Simulation summary

Ca-substituted wurtzite ZnS (25% cation-site substitution), relaxed lattice parameters and positions (zero stress), one Zn36Ca12S48 SQS, no configurational averaging by PBEsol (remark: not checked against measurements) → piezoelectric coupling coefficient k_t^2 6.1 %
wurtzite Zn0.67Mg0.33O with silicon substituted on 2.08% of cation sites and a compensating cation-vacancy concentration of 2.08% of cation sites, relaxed lattice parameters and positions (zero stress), one Zn30Mg16SiO48 SQS, no configurational averaging by LDA (remark: not checked against measurements) → piezoelectric coupling coefficient k_t^2 12.6 %